interfacial Ge dangling bond (O₂Ge back-bonds) at the Ge(001)/GeO₂ interface, structural model 2, 1.2 angstroms inside the GeO₂ (amorphous) from interface 1
functional: hybrid DFT (HSE06)
remark: one site in one model; this method missed its lab check
defect level (+1/-1) above EV of germanium: 0.50 eV